Formula  Space group  System  Theory  Remark  Result
ZrHfO4  Pc  Rh_{Hf} center, polar orthorhombic phase, Hf and Zr in alternate (001) planes, charge -2, spin 1/2, about C1 symmetry, nucleus: Zr with 7 O at 1.96 to 2.29 Å, 3.49 Å from the atom with the most spin  PBEsol on HSE06 geometries  not checked against measurements  quadrupole coupling eQVzz/h of ⁹¹Zr -41.9 MHz
baddeleyite (ZrO2)  -  C_{O}-Al_{Zr} associate, charge +2, spin 1/2, on the O site with 3 Zr at a mean 2.09 Å, about C1 symmetry, nucleus: Zr with 7 O at 2.03 to 2.36 Å, 3.41 Å from the atom with the most spin  PBEsol on HSE06 geometries  -  quadrupole coupling eQVzz/h of ⁹¹Zr -37.2 MHz; net spin on the atom (in its Voronoi cell) 0.014 electrons